the (001) Ba₂HfO₄ surface (space group I4/mmm) (13.3 Å film) was studied in DFT-PBEsol (remark: doubtful), where its conduction band minimum below the vacuum level equals 1.06 eV. In substituting for Nb in NbS (space group P-3m1) (1 in 18) was studied in PET-OMat-S (machine-learned potential), where its energy of substitution equals 2.46 eV. Within optB88-vdW, the (100) Ta₈Pt surface (space group I4/mmm) (9.6 Å film) is found to have a density of states within about 0.2 eV of the Fermi energy of 1.137 states/eV per atom. Sr₂PdAg₃Sb₄ (space group P4̄m2) was studied in HSE12, where its density of states within about 0.4 eV of the Fermi energy equals 0.273 states/eV per atom. Within DFT (r2SCAN), lithium replacing magnesium (site 2 of 2) in Mg₂Cd₄SeTe₅ (space group Pmm2) (1 in 4) is found to have an energy of substitution of 1.24 eV. Within hybrid DFT (HSE06), the (111) surface of CaTl3 (space group Pm-3m) (5.5 Å film) (remark: doubtful) is found to have a workfunction of 3.69 eV. Within hybrid DFT (HSE06), the (112̄0) BaAu₃Si surface (space group R3m) (13.5 Å film) (remark: doubtful: the cells may differ in a second way, such as a distortion that only some of them made, so their differences needn't come from the stated change) is found to have a workfunction of 3.69 eV. Within DFT-PBEsol, orthorhombic lead(II) chloride is found to have a calculated direct band gap of 3.044 eV. As measured, it has a band gap of 4.88 eV (orthorhombic, 298 K). Within GAM, TaW (space group Fd-3m) is found to have a calculated electronic band gap of 0.00 eV. Within hybrid DFT (HSE06), ordered TaW₀.₂Mo₀.₈ (space group P4/mmm) is found to have a calculated electronic band gap of 0.00 eV. Within TASK, arsenic replacing nitrogen (next to 5 In and 1 Sc) in ordered Sc₀.₅In₀.₅N (space group Pmma) (1 in 16) is found to have a calculated largest gap near E_F of 0.947 eV and a calculated E_gap (HOMO-LUMO) of 0.947 eV. Within DFT (LDA), Cu3NiTe2Se2 (space group Cmm2) (remark: doubtful: it includes the strain energy of another functional's geometry) is found to have a ΔE_f of -0.03 eV/atom.